Simulation summary

LaOsPO [P4/nmm] by PET-MAD, Reuss's bound at 300 K (on a structure that the potential relaxed and DFT didn't) -> MLIP-predicted bulk modulus (Reuss average) at 300 K 109 GPa
Nd2Ni3As4 [C222] by a learned potential, Reuss's bound at 300 K, on a structure that the potential relaxed and DFT didn't -> MLIP-predicted bulk modulus (Reuss average) at 300 K 108.9 GPa
Mo2CoGa2B2 [#65] by a learned potential, Reuss's bound at 300 K, on a structure that the potential relaxed and DFT didn't -> MLIP-predicted bulk modulus (Reuss average) at 300 K 200.8 GPa
SrAu4Cd2 [#139] by a learned potential, Reuss's bound at 300 K, on a structure that the potential relaxed and DFT didn't -> MLIP-predicted bulk modulus (Reuss average) at 300 K 88.7 GPa
NaCuIn2S4 [#82] by PET-OMAD, Reuss's bound at 300 K (on a structure that the potential relaxed and DFT didn't) -> MLIP-predicted bulk modulus (Reuss average) at 300 K 51 GPa
Li4Y3Pd4Sb4 [P-43m] by a learned potential, Reuss's bound at 300 K, on a structure that the potential relaxed and DFT didn't -> MLIP-predicted bulk modulus (Reuss average) at 300 K 82.3 GPa
TbPd2AsP [I4mm] by a learned potential, Reuss's bound at 300 K, on a structure that the potential relaxed and DFT didn't -> MLIP-predicted bulk modulus (Reuss average) at 300 K 123.2 GPa
Li3CoF5 [P21] by a learned potential, Reuss's bound at 300 K, on a structure that the potential relaxed and DFT didn't -> MLIP-predicted bulk modulus (Reuss average) at 300 K 63 GPa
BaCu2Se2 [#62] by a learned potential, Reuss's bound at 300 K, on a structure that the potential relaxed and DFT didn't -> MLIP-predicted bulk modulus (Reuss average) at 300 K 60.1 GPa
Y3Cu3Sb4 [#220] by a learned potential, Reuss's bound at 300 K, on a structure that the potential relaxed and DFT didn't -> MLIP-predicted bulk modulus (Reuss average) at 300 K 83 GPa
PrW4C4 [I4/m] by PET-OMat, Reuss's bound at 300 K (on a structure that the potential relaxed and DFT didn't) -> MLIP-predicted bulk modulus (Reuss average) at 300 K 180 GPa
Mg2CoMoO6 [R3] by a learned potential, Reuss's bound at 300 K, on a structure that the potential relaxed and DFT didn't -> MLIP-predicted bulk modulus (Reuss average) at 300 K 128.2 GPa
Ho2InSnGe [#65] by a learned potential, Reuss's bound at 300 K, on a structure that the potential relaxed and DFT didn't -> MLIP-predicted bulk modulus (Reuss average) at 300 K 63.4 GPa
Li7Mn2O6F3 [#162] by a learned potential, Reuss's bound at 300 K, on a structure that the potential relaxed and DFT didn't -> MLIP-predicted bulk modulus (Reuss average) at 300 K 98 GPa
LaRh6CuGa9 [I4mm] by a learned potential, Reuss's bound at 300 K, on a structure that the potential relaxed and DFT didn't -> MLIP-predicted bulk modulus (Reuss average) at 300 K 139.7 GPa
ErAlWO6 [P312] by PET-OMat, Reuss's bound at 300 K (on a structure that the potential relaxed and DFT didn't) -> MLIP-predicted bulk modulus (Reuss average) at 300 K 151 GPa
Ni3CoO4 [R-3m] by a learned potential, Reuss's bound at 300 K, on a structure that the potential relaxed and DFT didn't -> MLIP-predicted bulk modulus (Reuss average) at 300 K 200 GPa
V14OsSb [#221] by a learned potential, Reuss's bound at 300 K, on a structure that the potential relaxed and DFT didn't -> MLIP-predicted bulk modulus (Reuss average) at 300 K 177.4 GPa
BaPd12B4 [#204] by a learned potential, Reuss's bound at 300 K, on a structure that the potential relaxed and DFT didn't -> MLIP-predicted bulk modulus (Reuss average) at 300 K 133.3 GPa
CaAuCd [#189] by PET-OMAD, Reuss's bound at 300 K, on a structure that the potential relaxed and DFT didn't -> MLIP-predicted bulk modulus (Reuss average) at 300 K 47.5 GPa
K3ScB2O6 [#58] by a learned potential, Reuss's bound at 300 K, on a structure that the potential relaxed and DFT didn't -> MLIP-predicted bulk modulus (Reuss average) at 300 K 79.2 GPa
TaSbAs [#12] by PET-OMAD, Reuss's bound at 300 K (on a structure that the potential relaxed and DFT didn't) -> MLIP-predicted bulk modulus (Reuss average) at 300 K 113 GPa
LuFe2B6 [Immm] by a learned potential, Reuss's bound at 300 K, on a structure that the potential relaxed and DFT didn't -> MLIP-predicted bulk modulus (Reuss average) at 300 K 224.6 GPa
Y3Au3Sb4 [#220] by a learned potential, Reuss's bound at 300 K, on a structure that the potential relaxed and DFT didn't -> MLIP-predicted bulk modulus (Reuss average) at 300 K 92.1 GPa
AgLaC2O6 [#146] by PET-MAD, Reuss's bound at 300 K (on a structure that the potential relaxed and DFT didn't) -> MLIP-predicted bulk modulus (Reuss average) at 300 K 37 GPa
NbW3 [#225] by PET-MAD, Reuss's bound at 300 K, on a structure that the potential relaxed and DFT didn't -> MLIP-predicted bulk modulus (Reuss average) at 300 K 200.4 GPa
Sc2W3Si4 [#14] by a learned potential, Reuss's bound at 300 K, on a structure that the potential relaxed and DFT didn't -> MLIP-predicted bulk modulus (Reuss average) at 300 K 185.7 GPa
LiCu2Ga4 [#123] by a learned potential, Reuss's bound at 300 K, on a structure that the potential relaxed and DFT didn't -> MLIP-predicted bulk modulus (Reuss average) at 300 K 63.6 GPa
Li4MnZr2Br12 [#65] by a learned potential, Reuss's bound at 300 K, on a structure that the potential relaxed and DFT didn't -> MLIP-predicted bulk modulus (Reuss average) at 300 K 21.6 GPa
beta-MnO2 [P42/mnm] by a learned potential, Reuss's bound at 300 K, on a structure that the potential relaxed and DFT didn't -> MLIP-predicted bulk modulus (Reuss average) at 300 K 230.5 GPa [experiment: bulk modulus = 260 GPa (pyrolusite, isothermal)]
Ca3Pd2Zn4Ga5 [#71] by a learned potential, Reuss's bound at 300 K, on a structure that the potential relaxed and DFT didn't -> MLIP-predicted bulk modulus (Reuss average) at 300 K 61.8 GPa
W4ReP4 [#87] by PET-OMAD, Reuss's bound at 300 K (on a structure that the potential relaxed and DFT didn't) -> MLIP-predicted bulk modulus (Reuss average) at 300 K 200 GPa